First-principles data

Task: estimate the GGA-PBEsol result for the (100) surface of Ca1 Cu4 Zn4 [I4/m, tetragonal] (thickness t = 8.2 Å).
Answer: average DOS within approximately ±0.2 eV of the Fermi level 0.344 states/eV per atom

Task: estimate the r²SCAN+D3(BJ) result for Al2 Hf3 Nb1 [P-3m1, trigonal].
Answer: average DOS within approximately ±0.2 eV of the Fermi level 0.838 states/eV per atom

Task: estimate the GGA-PBEsol result for the (110) surface of Nb1 O4 W1 [I4_1md, tetragonal] (thickness t = 9.8 Å).
Answer: average DOS within approximately ±0.2 eV of the Fermi level 0.342 states/eV per atom

Q: What does r²SCAN+rVV10 give for the (110) surface of Al5 Co1 Ru4 [P4/mmm, tetragonal] (thickness t = 4.2 Å)?
A: The average DOS within approximately ±0.2 eV of the Fermi level is 0.702 states/eV per atom, the spin polarization near E_F is -18.83 % and the largest local magnetic moment (spin contribution) is 1.809 Bohr magnetons.

Task: estimate the LDA result for a thin (100)-oriented layer of cobalt digermanide (thickness ≈ 7 Å, Pt substituted for the outermost Co).
Answer: average DOS within approximately ±0.2 eV of the Fermi level 0.548 states/eV per atom

Q: What does GGA-PBEsol give for the (10-10) surface of NiAs-type palladium monotelluride (thickness t = 3.6 Å)?
A: The average DOS within approximately ±0.2 eV of the Fermi level is 0.607 states/eV per atom.

Task: estimate the HSE06 result for the (101) surface of Au1 Pt1 W1 [P4/nmm, tetragonal] (thickness t = 8.1 Å).
Answer: average DOS within approximately ±0.2 eV of the Fermi level 0.491 states/eV per atom

Task: estimate the r²SCAN result for the (010) surface of Ga1 Mg1 Zn1 [C2/m, monoclinic] (thickness t = 8.5 Å) (remark: doubtful).
Answer: average DOS within approximately ±0.2 eV of the Fermi level 0.417 states/eV per atom

Task: estimate the GAM result for the (010) surface of Au3 Bi1 In2 [Cmcm, orthorhombic] (thickness t = 7.7 Å).
Answer: average DOS within approximately ±0.2 eV of the Fermi level 0.577 states/eV per atom

Q: What does r²SCAN+SOC give for the (110) surface of Ca1 Pb1 [P4/mmm, tetragonal] (thickness t = 10.1 Å) (remark: doubtful)?
A: The average DOS within approximately ±0.2 eV of the Fermi level is 0.387 states/eV per atom.

Q: What does r²SCAN give for the (001) surface of Ag8 Al3 [C2/m, monoclinic] (thickness t = 10.1 Å)?
A: The average DOS within approximately ±0.2 eV of the Fermi level is 0.285 states/eV per atom.

Task: estimate the GGA-PBEsol result for a thin (0001)-oriented layer of Nb1 Ru3 (thickness ≈ 9 Å, Pt substituted for the outermost Ru) (remark: doubtful).
Answer: average DOS within approximately ±0.2 eV of the Fermi level 0.729 states/eV per atom

Task: estimate the GGA-PBEsol result for the (010) surface of PdZn5 [Amm2] (7.0 Å film).
Answer: average DOS within approximately ±0.2 eV of the Fermi level 0.323 states/eV per atom

Q: What does GGA-PBEsol give for the (10-10) surface of Al2 Au4 Cu1 Mg1 [R-3m, rhombohedral] (thickness t = 6.4 Å) (remark: doubtful: the cells may differ in a second way, such as a distortion that only some of them made, so their differences needn't come from the stated change)?
A: The average DOS within approximately ±0.2 eV of the Fermi level is 0.360 states/eV per atom.

Q: What does PBEsol+SOC give for the (11-20) surface of RuCo3 [P-6m2] (3.8 Å film)?
A: The average DOS within approximately ±0.2 eV of the Fermi level is 1.309 states/eV per atom, the largest local magnetic moment (spin contribution) is 1.830 Bohr magnetons and the maximum absolute site-resolved orbital moment m_orb is 0.101 Bohr magnetons.

Task: estimate the r²SCAN result for the (110) surface of Ca5 Mg1 [P4/mmm, tetragonal] (thickness t = 5.6 Å) (remark: doubtful).
Answer: average DOS within approximately ±0.2 eV of the Fermi level 1.055 states/eV per atom

Task: estimate the GGA-PBEsol result for the (11-20) surface of Cr1 Ru3 [P-6m2, hexagonal] (thickness t = 5.3 Å).
Answer: average DOS within approximately ±0.2 eV of the Fermi level 1.173 states/eV per atom

Q: What does r²SCAN give for the (110) surface of La1 Pt1 [Fm-3m, cubic] (thickness t = 8.4 Å)?
A: The average DOS within approximately ±0.2 eV of the Fermi level is 0.643 states/eV per atom.

Q: What does GGA-PBEsol give for a thin (110)-oriented layer of Al1 Mn2 Mo1 (around 8 Å in thickness)?
A: The average DOS within approximately ±0.2 eV of the Fermi level is 0.823 states/eV per atom, the spin polarization near E_F is -33.59 % and the largest local magnetic moment (spin contribution) is 1.934 Bohr magnetons.

Q: What does r²SCAN+D3(BJ)-ATM give for the (10-10) surface of Ga1 Mg1 Sc1 [P-62m, hexagonal] (thickness t = 6.0 Å)?
A: The average DOS within approximately ±0.2 eV of the Fermi level is 0.985 states/eV per atom.

Task: estimate the WC result for a thin (111)-oriented layer of Te1 Ti3 (around 7 Å in thickness).
Answer: average DOS within approximately ±0.2 eV of the Fermi level 1.435 states/eV per atom

Q: What does HSE06 give for the (110) surface of Sc4CoCu3 [P4/mmm] (6.7 Å film)?
A: The average DOS within approximately ±0.2 eV of the Fermi level is 0.572 states/eV per atom, the spin polarization near E_F is 0.78 % and the largest local magnetic moment (spin contribution) is 1.627 Bohr magnetons.

Q: What does mBEEF give for the (10-10) surface of N3 Ru1 Ta2 [P-62m, hexagonal] (thickness t = 4.4 Å)?
A: The average DOS within approximately ±0.2 eV of the Fermi level is 0.974 states/eV per atom.

Task: estimate the r²SCAN result for the (110) surface of VCo2Ga [Fm-3m] (4.0 Å film) (remark: doubtful).
Answer: average DOS within approximately ±0.2 eV of the Fermi level 0.734 states/eV per atom, spin polarization near E_F -22.47 % and largest local magnetic moment (spin contribution) 1.359 Bohr magnetons

Task: estimate the HSE06 result for Nb1 Si1 Ti1 [P-62m, hexagonal].
Answer: average DOS within approximately ±0.2 eV of the Fermi level 0.442 states/eV per atom

Q: What does MVS give for the (11-20) surface of Hf2 N3 Y1 [P-3m1, trigonal] (thickness t = 9.7 Å)?
A: The average DOS within approximately ±0.2 eV of the Fermi level is 0.324 states/eV per atom.

Task: estimate the LDA result for the (10-11) surface of Ga2 In1 La4 [R-3m, rhombohedral] (thickness t = 8.9 Å).
Answer: average DOS within approximately ±0.2 eV of the Fermi level 0.815 states/eV per atom

Task: estimate the GGA-PBEsol result for the (010) surface of Ba2 Bi1 Cu2 S5 [C2/m, monoclinic] (thickness t = 4.0 Å).
Answer: average DOS within approximately ±0.2 eV of the Fermi level 0.508 states/eV per atom

Q: What does GGA-PBEsol give for the (101) surface of Ni2 Sc1 Zr2 [P4/mbm, tetragonal] (thickness t = 10.4 Å)?
A: The average DOS within approximately ±0.2 eV of the Fermi level is 1.066 states/eV per atom.

Task: estimate the GGA-PBEsol result for the (101) surface of V8Cr [I4/mmm] (8.4 Å film).
Answer: average DOS within approximately ±0.2 eV of the Fermi level 1.459 states/eV per atom

Task: estimate the r²SCAN result for a thin (100)-oriented layer of Ga2 Pt2 Zn1 (≈14-Å-thick layer with the outermost Ga substituted by Al, indices in the ordered crystal's lattice basis).
Answer: average DOS within approximately ±0.2 eV of the Fermi level 0.291 states/eV per atom

Q: What does HSE06 give for the (110) surface of C1 N1 Nb1 Ti1 [I4_1md, tetragonal] (thickness t = 9.2 Å)?
A: The average DOS within approximately ±0.2 eV of the Fermi level is 0.214 states/eV per atom.